| crystal | space group | system | method | ΔE_H* (anion site) [eV] |
|---|---|---|---|---|
| lutetium nickel manganese oxide (Lu$_{2}$NiMnO$_{6}$) | P2$_{1}$/c | (011) facet, on: anion | r2SCAN+U | -1.51 |
| barium titanium ruthenium oxide (Ba$_{4}$TiRu$_{3}$O$_{12}$) | R$\bar{3}$m | (01$\bar{1}$2) facet | r²SCAN | -0.69 |
| cadmium manganese oxide (Cd$_{2}$Mn$_{3}$O$_{8}$) | C2/m | (100) facet | r2SCAN+U | -0.58 |
| Li4Mo3O8 | C2 | (001) surface | r2SCAN+U | -0.45 |